DFT results

transition-state theory on optB88-vdW//r2SCAN+rVV10 run on a-Si₃N₄ slab terminated by NH₂ (4.3 nm⁻²) and NH (4.3 nm⁻²), reaction [C2H3O2]* + WCl5 → Cl* + [C2H3O2]WCl4 at a full inhibitor layer of acetic acid (bound by AcOH + NH2* → C2H3O2* + NH3; 4.3 per nm²), less one molecule per cell,, 10 Pa gas pressure, 1.16 nm² cell (remark: not checked against measurements; its edge-sharing tetrahedra may be unusually reactive; one patch of a glass that a learned potential made; the slab has a lower form; with estimated vibrations) finished: log10(r_net / s⁻¹) per site at 250 °C, competing reactions neglected = -6.6, log10(r_net / s⁻¹) per site at 400 °C, competing reactions neglected = -5.4, log10(r_net / s⁻¹) per site at 550 °C, competing reactions neglected = -4.6
r2SCAN+rVV10 run on rutile-type TiO₂ with 2 substitutional Ga on the Ti sublattice and 1 vacancy on the O sublattice per 8-formula-unit cell, lowest-energy config. found, fully strained (101) epi film on IrO₂, SG P1 (remark: not checked against measurements; for one orientation of the dopants) finished: strain energy with respect to the stress-free structure = 7.5 meV per formula unit, average in-plane stress (tensile positive) = -2.8 GPa, in-plane misfit strain from the basal lattice constant (tensile positive) = -2.33 %, in-plane film strain due to the mismatch in c (positive if tensile) = 6.29 %
r2SCAN+rVV10 run on Ta(110)-supported Sb4 cluster, lowest-energy 2D structure, lying flat finished: shortest Sb-Sb internuclear distance in the cluster = 3.10 Å, distance to the nearest surface Ta atom = 2.77 Å, net Bader charge of the cluster = -2.00 e, sum of the Hirshfeld spin moments of the cluster atoms = 0.0 μB, metal–support adhesion energy of the whole cluster, with the free cluster held in its adsorbed shape (positive if bound) = 14.19 eV
rev-vdW-DF2//r2SCAN+rVV10 run on rearranged form of bare monoclinic HfO2(001), after replacing 5.7 O per nm² by S, reaction O(surface) + 1/2 S2(g) → S(surface) + 1/2 O2(g), simulation cell with a 1.05 nm² cross-section parallel to the surface (remark: not checked against measurements; a rebuilt layer, which a real surface needn't reach) finished: integral reaction energy at this coverage, averaged from zero coverage = 1.64 eV
scalar-relativistic r2SCAN run on isolated neutral Lu–W diatomic system, unrestricted formalism, lowest electronic state obtained finished: ⟨S²⟩ at 0.4 Å = 0.76, ⟨S²⟩ at 0.45 Å = 8.76, ⟨S²⟩ at 0.5 Å = 0.75, ⟨S²⟩ at 0.6 Å = 0.76, ⟨S²⟩ at 0.7 Å = 0.75, ⟨S²⟩ at 0.8 Å = 0.75
LAK ΔSCF on r2SCAN geometries run on amorphous In-Ga-Zn oxide (In:Ga:Zn = 1:1:4), Zn atom (neighbours O at 1.94, 1.95, 1.98 and 1.99 Å; nearest metal Zn at 2.81 Å), defect-free, quenched sample 3 (remark: not checked against measurements; a learned potential made the glass) finished: EB(Zn 2p) − ⟨EB(Zn 2p, defect-free film)⟩ = -0.07 eV
optB88-vdW//r2SCAN+rVV10 run on amorphous InGaZnO4 with 6.9 OH per nm², inhibitor layer of (dimethylamino)trimethylsilane (bound by SiMe3(NMe2) + H* → SiC3H9* + C2H7N), 1.16 nm² cell (remark: r2SCAN+rVV10 missed its lab check on layers' densities and losses; one patch of a glass that a learned potential made; the slab has a lower form) finished: saturation coverage θ_sat (filled until no sites remain or further molecules gain over 0.5 eV less than the first) = 2.6 molecules per nm²
DFT-r2SCAN run on H_O (one H on an O site) in amorphous In-Ga-Zn oxide with In:Ga:Zn = 5:1:6, two H–In bonds (1.92 Å, 2.16 Å), first O neighbour of H at 2.53 Å, defect in the 0 charge state (remark: a learned potential made the glass) finished: H Bader charge = -0.45 e
DFT-HSE06 run on a stack of La-doped HfO2/SiO2 on Si(001), interface 4, the lower (001) face of Si against SiO2 (remark: one small model of the interface; this method missed its lab check) finished: valence band offset, E_VBM(Si) − E_VBM(a-SiO₂) = 3.70 eV, height of the amorphous SiO₂ conduction band edge above that of Si = 2.65 eV
r2SCAN+rVV10 run on pseudomorphic Rh/Al(100), 2 ML film finished: E_vac − EF = 5.15 eV, nearest-neighbour distance between first-layer atoms and substrate Al atoms = 2.53 Å, surface-layer spin moment per atom, magnitude, from Hirshfeld analysis = 1.20 μB, top-layer d-band center, εd − EF = -1.61 eV
r2SCAN-D4//ωB97X-D3(BJ) run on fragmentation of gaseous In(OAc)₃ into In(OAc)₂ and OAc⁻ upon electron capture (remark: not checked against measurements) finished: thermodynamic threshold energy at 0 K = 0.91 eV
DFT-HSE06 run on monoclinic Ga₂O₃, migration of the Fe interstitial, path: the lowest for long-range travel along one line, charge +3 (remark: a rival form or path lies close; the supercell may bias an open shell's anisotropy; not checked against measurements) finished: dE_m/dε for in-plane biaxial strain, (001) plane (ε > 0 in tension) = -22 meV/%, dE_m/dε (uniaxial stress ∥ [100], tensile ε > 0) = 11 meV/%